[r²SCAN0] tetragonal BaO2 (space group I4/mmm): optical dielectric constant = 3.13, lowest optical phonon frequency at Γ = 176 cm-1, highest Γ-point phonon frequency including LO–TO splitting = 979 cm-1